DFT results

In2Ga3AlN6 in P3m1, no. 156, neutral Al_In (site 1 of 2), 36-site supercell, all Δμ = 0 relative to the elemental phases; MACE-MPA-0 (machine-learned potential); formation energy: -3.41 eV